Computed values

[HSE06] Bi2 O6 S1(001) surface (space group C2/c), 7.8 Å film: ionization potential = 7.06 eV
[SOGGA] strontium copper silicide (SrCu2Si2) (space group I4/mmm), (100) slab, 6.2 Å film (remark: doubtful): DOS within ~0.2 eV of EF = 0.474 states/eV per atom
[PBEsol+D3] Au-Ag-Sn compound AuAg4Sn, (010) film, about 9 Å thick (on the ordered crystal's own axes), with Ga for the outermost Sn (remark: doubtful): DOS within ~0.2 eV of EF = 0.404 states/eV per atom
[r²SCAN] Sc-Co-Al compound ScCo4Al8 (space group Immm), Hg(Al) defect (next to 5 Al, 4 Co and 1 Sc), 1 in 16: substitution energy E_sub = 1.47 eV
[r²SCAN] CaPtP (space group P-3m1), neutral Ca vacancy, 54-atom cell: mean radial shift ⟨Δr⟩ of the defect's first neighbours (negative if inward) = 0.001 Å, maximum change in position of a host atom = 0.210 Å
[M06-SX] zinc telluride (ZnTe) (space group P6_422), Hg(Zn) defect, 8.33% Hg: calculated maximum bandgap in the neighbourhood of the Fermi energy = 1.162 eV, calculated energy gap between occupied and unoccupied states = 1.162 eV [experiment: undoped ZnTe (cubic, F-43m): band gap 2.28 eV (300 K, direct)]
[HSE06] ordered PbS0.5Se0.5(101) surface (space group I4_1/amd), 10.7 Å film: ionization potential = 4.82 eV
[r2SCAN+D3(BJ)] Hf1 S3 Se3 Sn2 (space group R3), sheet, 3 layers: energy of cleavage = 0.31 J m⁻²
[HSEsol] C2 Hf1 N3 Ti4 (space group R3m): DOS within ~0.4 eV of EF = 0.267 states/eV per atom
[LDA] Hf2 S4 Se2 Zr1 (space group C2), sheet, 3 layers: ionization potential = 6.22 eV
[HSEsol+SOC] Cd2In2O5 (space group R3m), (11-20) surface, 3.5 Å film: calculated band-gap energy = 2.20 eV
[r²SCAN] niobium chromium tin germanide (NbCr6SnGe5) (space group P-6m2): DOS within ~0.4 eV of EF = 0.860 states/eV per atom
[PBEsol] hafnium vanadium gallium nitride (HfV3Ga2N2) (space group P3m1), neutral Va(Ga) defect (next to 6 Ga, 3 Hf and 3 V), 32-atom cell: DOS within ~0.4 eV of EF = 0.736 states/eV per atom
[HSE06] Cr-Ni compound CrNi2 (space group I4/mmm), (001) slab, 5.3 Å film (remark: doubtful: it includes the strain energy of another functional's geometry): specific surface energy = 2.14 J m⁻²
[r2SCAN+rVV10] K2S2O5 (space group P21/m): enthalpy of formation = -1.76 eV per atom [experiment: formation enthalpy -362.6 kcal/mol (298 K)]
[HSE06] Hf-Au-Ag compound HfAuAg (space group P4/nmm), Ga(Au) defect, 1 in 8: substitution energy E_sub = 0.51 eV
[PBEsol] C1 Ge4 Sn1(100) surface (space group I-4m2), 3.8 Å film, hydrogen-capped: ionization potential = 3.99 eV
[HSE06] GdNbO4 (space group C2/c), Ti substituting for Gd, 1 in 4: calculated energy gap between occupied and unoccupied states = 2.528 eV, M_tot per cell = 22 Bohr magnetons, largest atomic spin magnetic moment = 6.936 Bohr magnetons
[OFR2] S1 Sb1 (space group P-3m1), As(Sb) defect (site 2 of 3), 1 in 24 (remark: doubtful: it includes the strain energy of another functional's geometry): substitution energy E_sub = 0.32 eV
[r²SCAN] Rb3Lu2ScPo6 (space group C2/m) (remark: doubtful): effective mass of electrons = 0.60 m_e
[MS-B86bl] Mn-Fe compound Mn7Fe9 (space group Pm-3m): DOS within ~0.4 eV of EF = 0.952 states/eV per atom, spin polarization near the Fermi level = 76.14 %, largest atomic spin magnetic moment = 2.489 Bohr magnetons
[r²SCAN] ordered Ge2.5Si2.5C (space group P1), neutral Vac(C) defect (next to 1 Ge and 3 Si), 24-atom cell, from the pure elements (remark: doubtful: a label or description may not fit the structure that was computed): formation energy E_f = -0.53 eV
[r2SCAN+rVV10+SOC] Cd1 S2 Se2 Zn3 (space group P-4m2), neutral Vac(Zn) defect (next to 4 Se), 32-atom cell, from the pure elements (remark: doubtful: it includes the strain energy of another functional's geometry): formation energy E_f = 3.84 eV
[PBEsol] yttrium scandium nitride (YSc2N3) (space group P2_1/m), (100) slab, 5.6 Å film: ionization potential = 3.02 eV